Calculated properties

crystal  space group  functional  remark  YCu2Si2–LaCu2Si2 mixing energy (I4/mmm endmembers as reference) [meV/atom]
LaYCu4Si4  Cmmm  LAK  doubtful: it includes the strain energy of another functional's geometry  12.49